ordered KTe$_{0.5}$Se$_{1.5}$(001) (P2$_{1}$/c, No. 14) (18.8 Å film) was studied in GAM (remark: doubtful: it includes the strain energy of another functional's geometry), where its surface formation energy equals 0.12 J m⁻².
intermetallic Ta$_{2}$Pd(110) (Fmmm, No. 69) (13.8 Å film) was studied in MS0 (remark: doubtful: it includes the strain energy of another functional's geometry), where its surface formation energy equals 2.61 J m⁻².
Within N12, a neutral nickel-site vacancy (site 1 of 3) in palladium nickel nitride (PdNi$_{3}$N) (C2/m, No. 12) (30-atom cell) is found to have an electronic DOS in a window of about ±0.4 eV centered on the Fermi energy of 1.150 states/eV per atom.
Within mBEEF, the (010) surface plane of gold gallium telluride (AuGaTe$_{3}$) (P$\bar{1}$, No. 2) (19.2 Å film) is found to have an ionization potential of 4.92 eV.